Calculated properties

aqueous [Cr(C6H4O2)2(H2O)2]⁻, octahedral, quartet, ligand bound by 4 phenolic O; ligand, in any protonation state: catecholate; B3LYP-D4/C-PCM with 12 explicit outer waters; mean bond length from Cr to the ligand's phenolic O 1.973 Å; mean bond length from Cr to water 2.045 Å; number of hydrogen bonds donated to the outer waters 4; number of hydrogen bonds accepted from the outer waters 7